Computed values

Stillinger-Weber (force field) run on Zn₄SSeTe₂ (I-42m) finished: bulk modulus = 82 GPa
GGA-PBEsol run on Cd3SSeTe (Imm2) finished: bulk modulus = 51 GPa
GGA-PBEsol run on ScAu4Al (F-43m) finished: bulk modulus = 138 GPa
GGA-PBEsol run on TaW₂VP₄ (C2) finished: bulk modulus = 229 GPa
GGA-PBEsol run on KSr₂Ca₃ (P4/mmm) finished: bulk modulus = 12 GPa
GGA-PBEsol run on CsClF₆ (R-3) finished: bulk modulus = 10 GPa
GGA-PBEsol run on Ti₂PtAl₅ (Cmmm) finished: bulk modulus = 135 GPa
MACE-MPA-0 (machine-learned potential) run on ordered ScSb₀.₂P₀.₈ (Immm) finished: bulk modulus = 89 GPa